{"formula": "I4/mcm KInTe2(110) on R-3m Tl2O(0001)", "xc": "r²SCAN+rVV10", "separation work [J m⁻²]": 0.238, "shortest nearest-neighbour distance across the interface [Å]": 3.65, "interfacial dipole energy [eV]": -0.627}
{"formula": "tetragonal AlInP2(100) [zincblende (110)]/tetragonal CuGaS2(101) junction", "xc": "r²SCAN+rVV10", "separation work [J m⁻²]": 1.12, "shortest nearest-neighbour distance across the interface [Å]": 2.19, "interfacial dipole energy [eV]": 0.0351}
{"formula": "Ccce AuSn4(110) on Fm-3m Cu(100), fit 4", "xc": "r²SCAN+rVV10", "separation work [J m⁻²]": 2.26, "shortest nearest-neighbour distance across the interface [Å]": 2.54, "junction contact potential [eV]": -0.261}
{"formula": "cubic pyrochlore Ca2Ta2O7(110)/cubic VFeSb(110) junction", "xc": "r²SCAN+rVV10", "separation work [J m⁻²]": 0.944, "shortest nearest-neighbour distance across the interface [Å]": 1.87, "interfacial dipole energy [eV]": -0.766}